r²SCAN+rVV10 gives a-Sb33Se67 (at.%) (remark: this method failed its lab check; its conductivities tend to be low) an AF thermal conductivity at 100 K of 0.138 W m⁻¹ K⁻¹, an AF thermal conductivity at 150 K of 0.147 W m⁻¹ K⁻¹, an AF thermal conductivity at 200 K of 0.150 W m⁻¹ K⁻¹, an AF thermal conductivity at 250 K of 0.152 W m⁻¹ K⁻¹, an AF thermal conductivity at 400 K of 0.154 W m⁻¹ K⁻¹ and an AF thermal conductivity at 500 K of 0.154 W m⁻¹ K⁻¹.
r²SCAN+rVV10 gives amorphous Sb26Te74 (remark: a learned potential made the glass; this method failed its lab check; its conductivities tend to be low) an AF thermal conductivity at 600 K of 0.162 W m⁻¹ K⁻¹.